Formula & Space group & Method & Result \\
\hline
C$_{7}$H$_{8}$BrCuNO & P$\bar{1}$ & r²SCAN+rVV10 & electron density of states mass 19 m_e; effective density of conduction states at 300 K 2e+21 per cm³; distance to the next conduction band of its spin 0.01 eV; hole mass 29 m_e; hole density of states mass 11 m_e; effective density of valence states at 300 K 8.8e+20 per cm³ \\
PbZr(PO$_{4}$)$_{2}$ & C2/m & r²SCAN & electron density of states mass 3.4 m_e; effective density of conduction states at 300 K 1.6e+20 per cm³; distance to the next conduction band 0.29 eV; hole mass 2.9 m_e; hole density of states mass 5.2 m_e; effective density of valence states at 300 K 3e+20 per cm³ \\
Ba$_{2}$HOBr & P3m1 & r²SCAN+rVV10 & electron density of states mass 5.6 m_e; effective density of conduction states at 300 K 3.3e+20 per cm³; distance to the next conduction band 1.10 eV; hole mass 6.9 m_e; hole density of states mass 16 m_e; effective density of valence states at 300 K 1.6e+21 per cm³ \\
Fr4US5 & I4, no. 79 & r²SCAN+rVV10 & electron density of states mass 28 m_e; effective density of conduction states at 300 K 3.8e+21 per cm³; distance to the next conduction band 0.14 eV; hole mass 8.8 m_e; hole density of states mass 8.0 m_e; effective density of valence states at 300 K 5.7e+20 per cm³ \\
SrBiO$_{3}$ & C2/c & r²SCAN & electron density of states mass 0.66 m_e; effective density of conduction states at 300 K 1.4e+19 per cm³; distance to the next conduction band 1.03 eV; hole mass 1.1 m_e; hole density of states mass 4.2 m_e; effective density of valence states at 300 K 2.1e+20 per cm³ \\
Zn2SnSiN4 & Pmn21 & r²SCAN & electron density of states mass 0.23 m_e; effective density of conduction states at 300 K 2.7e+18 per cm³; distance to the next conduction band 1.83 eV; hole mass 1.2 m_e; hole density of states mass 2.5 m_e; effective density of valence states at 300 K 1e+20 per cm³ \\
Ba$_{4}$BiPO & I4mm & r²SCAN+rVV10 & electron density of states mass 0.33 m_e; effective density of conduction states at 300 K 4.8e+18 per cm³; distance to the next conduction band 0.38 eV; hole mass 0.37 m_e; hole density of states mass 0.87 m_e; effective density of valence states at 300 K 2e+19 per cm³ \\
K$_{3}$TlBi$_{2}$S$_{6}$ & C2/m & r²SCAN+rVV10 & electron density of states mass 1.6 m_e; effective density of conduction states at 300 K 4.9e+19 per cm³; distance to the next conduction band 1.53 eV; hole mass 2.0 m_e; hole density of states mass 10 m_e; effective density of valence states at 300 K 8.1e+20 per cm³ \\
KLiS & P6$_{3}$/mmc & r²SCAN & electron density of states mass 0.39 m_e; effective density of conduction states at 300 K 6.2e+18 per cm³; distance to the next conduction band 2.45 eV; hole mass 1.4 m_e; hole density of states mass 2.6 m_e; effective density of valence states at 300 K 1e+20 per cm³ \\
Rb2NaLiO2 & Ibam & r²SCAN+rVV10 & electron density of states mass 0.39 m_e; effective density of conduction states at 300 K 6.2e+18 per cm³; distance to the next conduction band 0.44 eV; hole mass 4.3 m_e; hole density of states mass 7.4 m_e; effective density of valence states at 300 K 5e+20 per cm³ \\
SrCr$_{2}$(P$_{2}$O$_{7}$)$_{2}$ & P$\bar{1}$ & r²SCAN+U & electron density of states mass 1.8 m_e; effective density of conduction states at 300 K 5.9e+19 per cm³; distance to the next conduction band of its spin 0.36 eV; distance to the conduction bottom of the other spin 1.07 eV; hole mass 3.5 m_e; hole density of states mass 3.8 m_e \\
Ra2AmSbO6 & R-3m & r²SCAN & electron density of states mass 1.9 m_e; effective density of conduction states at 300 K 6.3e+19 per cm³; distance to the next conduction band of its spin 2.76 eV; distance to the conduction bottom of the other spin 1.72 eV; hole mass 2.8 m_e; hole density of states mass 4.3 m_e \\
Tl$_{2}$CuNiF$_{6}$ & P4/mmm & r²SCAN+U & electron density of states mass 4.1 m_e; effective density of conduction states at 300 K 2.1e+20 per cm³; distance to the next conduction band of its spin 3.51 eV; hole mass 1.5 m_e; hole density of states mass 3.0 m_e; effective density of valence states at 300 K 1.3e+20 per cm³ \\
RuSbS & P21/c & r²SCAN & electron density of states mass 2.0 m_e; effective density of conduction states at 300 K 7.2e+19 per cm³; distance to the next conduction band 0.20 eV; hole mass 0.90 m_e; hole density of states mass 1.3 m_e; effective density of valence states at 300 K 3.9e+19 per cm³ \\
Cs2Ca2P6O18·2H2O & P21/c & r²SCAN & electron density of states mass 0.51 m_e; effective density of conduction states at 300 K 9.3e+18 per cm³; distance to the next conduction band 0.97 eV; hole mass 34 m_e; hole density of states mass 16 m_e; effective density of valence states at 300 K 1.5e+21 per cm³ \\
K2GeCl4F2 & C2/m & r²SCAN & electron density of states mass 0.82 m_e; effective density of conduction states at 300 K 1.9e+19 per cm³; distance to the next conduction band 3.11 eV; hole mass 1.7 m_e; hole density of states mass 2.7 m_e; effective density of valence states at 300 K 1.1e+20 per cm³ \\